water-solvated [Pb(HPO₄)(H₂O)₄] complex, roughly square pyramidal, singlet, ligand bound by 1 phosphoryl O, protonated at phosphoryl O; ligand, in any protonation state: phosphate
functional: ωB97M-V/SMD//B3LYP-D4 with no outer waters
q_IAO(Pb): 1.32 e
Σq_IAO over the HPO₄ ligand: -1.51 e
IAO charge per coordinated H2O (avg.): 0.05 e
IAO charge on the most positive H: 0.423 e